Computed values

crystal & space group & method & cell volume per atom [Å³ per atom] \\
\hline
GaAl$_{3}$P$_{2}$As$_{2}$ & Pm & DFT (PBEsol) & 21.6 \\